compound & symmetry & system & functional & remark & result \\
\hline
HfNiGe & P6$_{3}$mc & (10$\bar{1}$0) surface plane, slab thickness = 7.0 Å & BEEF-vdW & doubtful: it includes the strain energy of another functional's geometry & surface energy per unit area 2.11 J m⁻² \\
VW$_{2}$CN$_{2}$ & P$\bar{6}$m2 & - & PBEsol+DMFT & - & long-time d-shell moment in the paramagnet (maximum over sites) 0.142 μB; max. d-shell μ$_{inst}$ 1.708 μB; quasiparticle mass enhancement 1/Z 1.149 \\
TaWCo$_{3}$Ni$_{3}$ & Amm2 & - & DFT (r2SCAN) & - & a-axis lattice constant 4.121 angstrom; b lattice parameter 5.110 angstrom; unit-cell parameter c 8.786 angstrom; mass density 12.88 g/cm3; average nearest-neighbor distance ⟨d$_{NN}$⟩ 2.475 angstrom; mean interatomic distance between tantalum and its 12 nearest neighbouring atoms 2.556 angstrom \\
LaIrSn$_{3}$ & - & (100) film, thickness ≈ 10 Å, indices referred to the ordered cell & HSE12 & - & computed E$_{g}$ 0.00 eV \\
SrVP$_{2}$O$_{8}$ & C2/m & - & DFT (PBEsol) & - & largest single-site spin moment (m$_{max}$) 0.830 μB \\
CaY$_{2}$As$_{2}$ & P4/mbm & - & hybrid DFT (HSE06) & - & computed E$_{g}$ 0.00 eV \\
Rb$_{2}$P$_{2}$MnS$_{6}$ & P2$_{1}$/c & - & PBEsol+DMFT & - & long-time d-shell moment in the paramagnet (maximum over sites) 4.805 μB; max. d-shell μ$_{inst}$ 4.825 μB \\
Rh$_{4}$NiPt$_{3}$Ge$_{4}$ & P$\bar{4}$3m & - & PET-OMat-S (machine-learned potential) & - & volume 15.9 Å3/atom \\